DFT results

- surface reaction CHCC* → CH* + C2* on the N termination of ε-phase TaN(10-11): rev-vdW-DF2 C···C distance in the TS, breaking bond 2.06 Å, magnitude of the imaginary frequency at the transition state in the rigid-slab approximation 180 cm^-1, net Bader charge of the adsorbate at the transition state -1.48 e, zero-point energy correction to the forward activation energy 0.01 eV
- clean Ni(111), Cl atom (in Cl4Mo; bonded to Mo, and to Ni of the surface; one of 2 alike) of the adsorbed product of the step MoCl5 → MoCl4* + Cl*, adsorbed at an areal density of 1.20/nm²: r2SCAN+rVV10 (remark: the product may have lower forms) bond length d(Cl-Mo) 2.43 Å, length of the Cl-Ni bond to the substrate 2.30 Å, z coordinate relative to the highest non-hydrogen atom of the slab without adsorbate 2.4 Å
- amorphous phase of In-Ga-Zn-O with 5:1:3 cation stoichiometry, O atom (bonded to 1 In, 1 Ga and 2 Zn; 3.21 Å from the defect) at an O vacancy holding one H (charge +1; as H on metal; the missing O was bonded to 2 In and 2 Zn; nearest metals Zn at 1.9 Å, Zn at 2.0 Å, In at 2.2 Å, In at 2.4 Å and Ga at 3.3 Å): r2SCAN meta-GGA (remark: such values missed their lab check; a learned potential made the glass) oxygen-17 quadrupolar coupling C_Q -1.88 MHz, quadrupolar asymmetry 0.62
- gaseous Ti(GeH3)(NMe2)3, name: tris(dimethylamido)(germyl)titanium: ωB97M-V//ωB97X-D3(BJ) Ti 3d character of the added electron's orbital in the geometry-optimised anion 93 %, root-mean-square (RMS) radius of the orbital occupied by the extra electron in the geometry-optimized anion 1.2 Å
- Al0.25Ga0.75N with Si3N4 films on its polar faces, N atom (bonded to 1 H at 1.02 Å and 2 Si at 1.75 to 1.81 Å; 2.7 Å from the defect's centre; 2.2 Å into the amorphous Si3N4 from the interface at the N face (000-1) of Al0.25Ga0.75N) at an N vacancy (charge 0; spin moment 1 μB; 3.7 Å into the amorphous Si3N4 from the interface at the N face (000-1) of Al0.25Ga0.75N) in a stack: r2SCAN ΔSCF on HSE06 geometries (remark: atoms' shifts narrowly missed their lab check; one small model of the interface; the mean of any spin-split line; the carrier is trapped on other atoms nearby; includes this model's interface dipole) N 1s core-level shift relative to the mean binding energy inside defect-free Al0.25Ga0.75N 0.60 eV
- β-Si3N4(10-10) with 4.5 NH2 and 4.5 NH per nm², after adsorbing 0.8 HF per nm², reaction HF(g) → HF(surface, split or whole), 1.32 nm² cell: RPBE//r2SCAN+rVV10 (remark: not checked against measurements) mean ΔE_rxn from zero up to this coverage -1.31 eV
- indium gallium oxide (amorphous, 1 In per 2 Ga), O atom (bonded to 2 In and 1 Ga at 1.86 to 2.35 Å), defect-free, melt-quenched sample 4: LAK on r2SCAN geometries (remark: such values missed their lab check; a learned potential made the glass) oxygen-17 quadrupolar coupling C_Q 3.96 MHz
- zinc-blende GaAs (F-43m), Mg on Ga's site next to a vacancy of As, charge +1, spin 1/2, about C3v symmetry, nucleus: As with 4 Ga at 2.44 to 2.47 Å, 6.01 Å from the atom with the most spin, mean of 3 alike: r2SCAN on HSE06 geometries (remark: this charge is never the stable one; not fully relaxed) Voronoi spin population of the atom 0.008 electrons
- interstitial O near the interface of Al2O3 on cation-terminated In0.5Ga0.5As(001), 0.7 Å into the In0.5Ga0.5As from interface 2, the lower cation-terminated (001) face of In0.5Ga0.5As against Al2O3, bonded to 1 As + 1 In at charge +2, bonded to 1 Al + 1 Ga + 1 In at charge -2: HSE06 hybrid DFT (remark: one site in one model; one charge is only metastable; this method missed its lab check) ε(+2/+1) − E_VBM, In0.5Ga0.5As -0.54 eV, E_C − E_t (+2/+1, In0.5Ga0.5As) 1.06 eV, (+2/+1) charge transition level above the VBM of amorphous Al2O3 1.39 eV, energy from the +2/+1 transition level up to the amorphous Al2O3 CBM 4.05 eV, ε(+1/0) − E_VBM, In0.5Ga0.5As -0.45 eV, E_C − E_t (+1/0, In0.5Ga0.5As) 0.97 eV
- gallium zinc oxide (amorphous, 1 Ga per 5 Zn), O atom (bonded to 4 Zn; 2.71 Å from the defect) at interstitial H (charge -1; as H on metal; nearest metals Zn at 1.6 Å, Zn at 1.8 Å, Zn at 3.1 Å, Zn at 3.2 Å and Ga at 3.3 Å): r2SCAN meta-GGA (remark: not checked against measurements; a learned potential made the glass; usually not the lowest form at this charge; without the cell's charged background, about 0.2 eV higher per unit of positive charge; with the core hole its sign may differ) initial-state O 1s core-level binding energy shift relative to the O average in the defect-free film 0.07 eV, change in the atom's initial-state O 1s binding energy on introducing the defect -0.23 eV
- TS3 for Si–N cleavage in Si(NH2)2(OH)-NHSiH3 (Si3N4 cluster model) by H3PO4 in water, 3 further explicit waters, etchant at 1 mol/L, associative path; at this point: Si-O forms: ωB97M-V/SMD//B3LYP-D4 Si(central)–N(leaving) Wiberg index 0.68, IAO atomic charge at the Si centre 1.75 e, leaving N atom charge (IAO) -1.18 e, Wiberg bond order of the Si–O bond being formed 0.23
- Si-I, Te-C pair (Te_Si–C_Si), charge +1, spin 1/2, about C3v symmetry, nucleus: Si with 4 Si at 2.35 to 2.36 Å, 5.51 Å from the atom with the most spin, mean of 3 alike: HSE06 hybrid DFT (remark: sensitive to the k-mesh) Voronoi spin population of the atom 0.013 electrons, s-orbital spin population in the atom's PAW sphere 0.001 electrons, p-projected spin magnetization within the atom's PAW sphere 0.005 electrons